Computed values

* PtVO4 (I41md): HSE06 calculated band gap 2.09 eV
* Rb24La7ReO24 (Pm): r²SCANh calculated band gap 0.73 eV
* Ag15CdMnIn15Se16S16 (P2): HSE06 calculated band gap 1.21 eV
* K3AsO3 (P213): HSE06 calculated band gap 4.90 eV
* W23Sn3Bi3 (P4/nmm): r²SCAN+rVV10 calculated band gap 0.00 eV
* La4Nd2O9 (C2/m): HSE06 (remark: 4f levels left out) calculated band gap 5.28 eV
* YGeTe3 (R-3): HSE06 calculated band gap 1.47 eV
* BiGe7O15F (P1), ISPIN = 1: HSE06 calculated band gap 4.71 eV